Computed values

According to LDA, BiVAs2Br2 (Pmm2) has a density of states within about 0.4 eV of the Fermi energy of 0.484 states/eV per atom and a max. atomic spin moment m$_s$ of 2.330 Bohr magnetons.

According to GFN1-xTB (tight binding), NbMo$_3$S$_8$ (niobium molybdenum sulfide) (P$\bar{6}$m2) (-3% biaxial strain in the (0001) plane) (remark: doubtful: it relaxed to a cell whose proportions differ from the given one's by over 8%) has a density of states within about 0.4 eV of the Fermi energy of 0.220 states/eV per atom, an elastic strain energy of 18.18 meV/atom and an average in-plane normal stress (+ tensile, − compressive) of -5.966 GPa.

According to WC, Ge1 Hf1 Si1 Ti1 (Pmma) has a density of states within about 0.4 eV of the Fermi energy of 0.557 states/eV per atom.

According to PBEsol, Nb$_4$FeSi (niobium iron silicide) (P4/mcc) has a density of states within about 0.4 eV of the Fermi energy of 1.019 states/eV per atom.

At the PBEsol level, Pt4 S3 Se3 Te2 (Pm) (+1.6% uniaxial strain along [010], other dimensions held) (remark: doubtful) shows a density of states within about 0.4 eV of the Fermi energy of 0.242 states/eV per atom.

At the LDA level, Ge1 Se1 (P6$_3$/mmc) shows a density of states within about 0.4 eV of the Fermi energy of 0.162 states/eV per atom.

At the PBE+rVV10L level, RuMo$_3$Si$_8$ (ruthenium molybdenum silicide) (Cmmm) shows a density of states within about 0.4 eV of the Fermi energy of 0.338 states/eV per atom.

According to r2SCAN, In7GaNSb7 (Cm) has a density of states within about 0.4 eV of the Fermi energy of 0.141 states/eV per atom.

At the AM05 level, HfSnSe$_4$ (hafnium tin selenide) (Imma) shows a density of states within about 0.4 eV of the Fermi energy of 0.281 states/eV per atom.

According to r2SCAN, ReW3Se4Te4 (P3m1) has a density of states within about 0.4 eV of the Fermi energy of 0.169 states/eV per atom, a spin polarization P close to the Fermi level of 59.09 % and a max. atomic spin moment m$_s$ of 0.988 Bohr magnetons.

At the PBEsol level, Mo9PtNiCu (P4mm) (+2.4% biaxial strain in the (001) plane) shows a density of states within about 0.4 eV of the Fermi energy of 0.809 states/eV per atom, an elastic strain energy of 8.498 meV/atom and an average in-plane normal stress (+ tensile, − compressive) of 3.653 GPa.

At the PBEsol level, Zr3Mo4CrN8 (P3m1) (+1.6% uniaxial strain along [0001], other dimensions held) (remark: doubtful) shows a density of states within about 0.4 eV of the Fermi energy of 0.498 states/eV per atom, an elastic strain energy of 5.584 meV/atom and a σ (uniaxial, tension positive) of 10.84 GPa.

At the r2SCAN level, the Y-V-Al compound YVAl$_6$ (Cmcm) (Amm2 order with 100% unlike pairs) shows a density of states within about 0.4 eV of the Fermi energy of 0.390 states/eV per atom.

According to vdW-DF-C09, L10 FePd (P4/mmm) (no spin) has a density of states within about 0.4 eV of the Fermi energy of 2.177 states/eV per atom.

According to GFN1-xTB (tight binding), NbMoSe2S2 (P3m1) (P3m1 order with 40% unlike pairs) has a density of states within about 0.4 eV of the Fermi energy of 0.522 states/eV per atom.

According to PBEsol, TaZrTi$_2$Si$_8$ (tantalum zirconium titanium silicide) (Amm2) has a density of states within about 0.4 eV of the Fermi energy of 0.344 states/eV per atom.